First-principles data

With r²SCAN, we obtain for Fe7 Sc4 Si6 (No. 229) a highest magnetic moment on any atom of 2.50 μ_B, a μ$_{0M}$ of 0.36 T and an absolute spin polarisation at the Fermi level of 28 %.